DFT results

amorphous ternary oxide containing indium and gallium in a mole ratio of 3 to 1, Ga atom (bonded to 4 O at 1.83 to 1.89 Å), pristine, quenched model 8 | LAK on r²SCAN geometries (remark: such values missed their lab check; a learned potential made the glass) | quadrupole interaction constant C_Q of the ⁷¹Ga nucleus: 25.0 MHz
amorphous Ga-Zn oxide (Ga:Zn = 2:1), Ga atom (bonded to 4 O at 1.87 to 1.94 Å), defect-free, quenched sample 6 | LAK on r²SCAN geometries (remark: such values missed their lab check; a learned potential made the glass) | quadrupole interaction constant C_Q of the ⁷¹Ga nucleus: 30.0 MHz
amorphous In-Ga oxide (In:Ga = 1:5), Ga atom (bonded to 4 O; 3.17 Å from the defect) at interstitial H (charge -1; as H on metal; nearest metals Ga at 1.7 Å, Ga at 1.8 Å, Ga at 2.7 Å, Ga at 3.2 Å and Ga at 3.2 Å) | LAK on r²SCAN geometries (remark: such values missed their lab check; a learned potential made the glass; usually not the lowest form at this charge) | quadrupole interaction constant C_Q of the ⁷¹Ga nucleus: -22.5 MHz
amorphous mixed oxide of indium, gallium and zinc in the atomic proportions 1:4:1, Ga atom (bonded to 4 O; 3.79 Å from the defect) at an O vacancy (charge +2; the missing O was bonded to 3 Ga; nearest metals Ga at 2.4 Å, Ga at 2.8 Å, Ga at 2.9 Å, Ga at 3.2 Å and Ga at 3.3 Å) | HSE06 on r²SCAN geometries (remark: such values missed their lab check; a learned potential made the glass; includes a lasting rearrangement of the glass) | quadrupole interaction constant C_Q of the ⁷¹Ga nucleus: 14.7 MHz
amorphous InGaZnO$_4$ (a-InGaZnO$_4$), Ga atom (bonded to 4 O; to 5 O without the defect; 3.93 Å from the defect) at an O vacancy with one H 2.3 Å away (charge -1; as H on metal; the missing O was bonded to 3 In and 1 Ga; the metals nearest to the vacant site are In at 1.9 Å, In at 1.9 Å, Ga at 2.1 Å, In at 2.6 Å and Ga at 3.6 Å) | DFT-r2SCAN (remark: such values missed their lab check; a learned potential made the glass; it may ionize in a larger cell; metals trap two of the electrons, and in HSE06 such forms are almost never as stable as charge +1) | quadrupole interaction constant C_Q of the ⁷¹Ga nucleus: 19.6 MHz | EFG asymmetry parameter η: 0.09
amorphous ternary oxide containing gallium and zinc in a mole ratio of 5 to 1, Ga atom (bonded to 4 O; 3.12 Å from the defect) at an O vacancy with one H 2.9 Å away (charge -1; as H on metal; the missing O was bonded to 3 Ga; the metals nearest to the vacant site are Ga at 1.5 Å, Ga at 1.6 Å, Ga at 2.1 Å, Ga at 3.1 Å and Ga at 3.5 Å) | HSE06 on r²SCAN geometries (remark: such values missed their lab check; a learned potential made the glass; metals trap two of the electrons) | quadrupole interaction constant C_Q of the ⁷¹Ga nucleus: -24.9 MHz
amorphous Ga$_2$O$_3$ (a-Ga$_2$O$_3$), Ga atom (bonded to 4 O and 1 H; to 5 O without the defect; 2.08 Å from the defect) at an O vacancy holding one H (charge +1; as H on metal; the missing O was bonded to 3 Ga; nearest metals Ga at 1.9 Å, Ga at 2.1 Å, Ga at 2.1 Å, Ga at 3.0 Å and Ga at 3.2 Å) | DFT-r2SCAN (remark: such values missed their lab check; a learned potential made the glass) | quadrupole interaction constant C_Q of the ⁷¹Ga nucleus: -19.4 MHz | EFG asymmetry parameter η: 0.87
amorphous Ga-Zn oxide (Ga:Zn = 1:1), Ga atom (bonded to 4 O; 3.75 Å from the defect) at an O vacancy with one H 2.2 Å away (charge -1; as H on metal; the missing O was bonded to 1 Ga and 3 Zn; the metals nearest to the vacant site are Ga at 1.5 Å, Zn at 1.7 Å, Zn at 1.8 Å, Zn at 2.0 Å and Ga at 3.3 Å) | HSE06 on r²SCAN geometries (remark: such values missed their lab check; a learned potential made the glass; metals trap two of the electrons; the sign means little, as η is near 1) | quadrupole interaction constant C_Q of the ⁷¹Ga nucleus: -21.7 MHz
amorphous In-Ga-Zn oxide (In:Ga:Zn = 2:3:1), Ga atom (bonded to 5 O; 2.35 Å from the defect) at interstitial H (charge -1; as a hydroxyl; nearest metals Ga at 2.3 Å, In at 2.7 Å, In at 2.8 Å, In at 3.1 Å and Ga at 3.2 Å) | DFT-r2SCAN (remark: such values missed their lab check; a learned potential made the glass; it may ionize in a larger cell; metals trap two of the electrons, and in HSE06 such forms are almost never as stable as charge +1) | quadrupole interaction constant C_Q of the ⁷¹Ga nucleus: 13.4 MHz | EFG asymmetry parameter η: 0.40
amorphous mixed oxide of indium, gallium and zinc in the atomic proportions 1:2:1, Ga atom (bonded to 4 O; 3.69 Å from the defect) at an O vacancy (charge 0; the missing O was bonded to 1 In, 1 Ga and 1 Zn; nearest metals Ga at 1.7 Å, In at 1.8 Å, Zn at 1.9 Å, Ga at 3.7 Å and In at 4.0 Å) | DFT-r2SCAN (remark: such values missed their lab check; a learned potential made the glass) | quadrupole interaction constant C_Q of the ⁷¹Ga nucleus: 15.3 MHz | EFG asymmetry parameter η: 0.60
amorphous In-Ga oxide (In:Ga = 1:2), Ga atom (bonded to 4 O; 3.80 Å from the defect) at interstitial H (charge +1; as a hydroxyl; nearest metals Ga at 2.5 Å, Ga at 2.7 Å, Ga at 2.7 Å, In at 2.7 Å and Ga at 3.3 Å) | LAK on r²SCAN geometries (remark: such values missed their lab check; a learned potential made the glass) | quadrupole interaction constant C_Q of the ⁷¹Ga nucleus: 10.3 MHz
amorphous In-Ga-Zn oxide (In:Ga:Zn = 2:1:2), Ga atom (bonded to 4 O; 3.96 Å from the defect) at an O vacancy holding one H (charge -1; as H on metal; the missing O was bonded to 2 In and 2 Zn; nearest metals In at 2.0 Å, Zn at 2.0 Å, In at 2.1 Å, Zn at 2.3 Å and Ga at 3.4 Å) | HSE06 on r²SCAN geometries (remark: such values missed their lab check; a learned potential made the glass; it may ionize in a larger cell; metals trap two of the electrons, and in HSE06 such forms are almost never as stable as charge +1) | quadrupole interaction constant C_Q of the ⁷¹Ga nucleus: -19.3 MHz
amorphous mixed oxide of indium, gallium and zinc in the atomic proportions 3:2:1, Ga atom (bonded to 4 O at 1.79 to 1.90 Å), pristine, quenched model 7 | r²SCAN with semicore states (remark: such values missed their lab check; a learned potential made the glass) | quadrupole interaction constant C_Q of the ⁷¹Ga nucleus: -28.7 MHz
amorphous mixed oxide of indium, gallium and zinc in the atomic proportions 10:1:1, Ga atom (bonded to 4 O; 3.40 Å from the defect) at an O vacancy with one H 2.5 Å away (charge -1; as H on metal; the missing O was bonded to 3 In and 1 Ga; the metals nearest to the vacant site are Ga at 1.6 Å, In at 2.1 Å, In at 2.2 Å, In at 2.4 Å and In at 3.6 Å) | LAK on r²SCAN geometries (remark: such values missed their lab check; a learned potential made the glass; the structure isn't a minimum in HSE06; metals trap two of the electrons, and in HSE06 such forms are almost never as stable as charge +1) | quadrupole interaction constant C_Q of the ⁷¹Ga nucleus: 13.0 MHz
amorphous ternary oxide containing indium and gallium in a mole ratio of 1 to 1, Ga atom (with a share of the trapped electrons; neighbours O at 1.90, 1.90, 2.02 and 2.18 Å; nearest metal In at 2.65 Å; 1.71 Å from the defect) at an O vacancy with one H 3.3 Å away (charge -1; as H on metal; the missing O was bonded to 1 In and 2 Ga; the metals nearest to the vacant site are In at 1.5 Å, Ga at 1.7 Å, Ga at 2.7 Å, Ga at 3.5 Å and In at 3.7 Å) | DFT-r2SCAN (remark: such values missed their lab check; a learned potential made the glass; metals trap two of the electrons, and in HSE06 such forms are almost never as stable as charge +1) | quadrupole interaction constant C_Q of the ⁷¹Ga nucleus: 12.2 MHz | EFG asymmetry parameter η: 0.40
amorphous ternary oxide containing indium and gallium in a mole ratio of 2 to 1, Ga atom (bonded to 5 O; 2.99 Å from the defect) at interstitial H (charge +1; as a hydroxyl; nearest metals In at 2.6 Å, In at 2.6 Å, In at 2.8 Å, Ga at 2.8 Å and Ga at 3.0 Å) | DFT-r2SCAN (remark: such values missed their lab check; a learned potential made the glass) | quadrupole interaction constant C_Q of the ⁷¹Ga nucleus: 19.5 MHz | EFG asymmetry parameter η: 0.10